DFT results

| Formula | Case | Theory | Remark | Distance from Mn to C (the 3 nearest C among the neighbors of Mn and of its starting site) [Å] | Stretching force constant between Mn and C (the 3 nearest C among the neighbors of Mn and of its starting site) [eV/Å²] | Distance from Mn to Si (the 3 nearest Si among the neighbors of Mn and of its starting site) [Å] | Stretching force constant between Mn and Si (the 3 nearest Si among the neighbors of Mn and of its starting site) [eV/Å²] | Distance from Mn to Si (the 4th to 6th nearest Si among the neighbors of Mn and of its starting site) [Å] | Stretching force constant between Mn and Si (the 4th to 6th nearest Si among the neighbors of Mn and of its starting site) [eV/Å²] |
|---|---|---|---|---|---|---|---|---|---|
| 3C-SiC | Mn substitutional on C, q = +2, 3 unpaired spins, Mn relaxed into an interstitial-vacancy-like geometry | PBEsol | from a small supercell, whose images affect the defect strongly | 2.03 | 7.4 | 2.21 | 11.2 | 2.47 | 4.4 |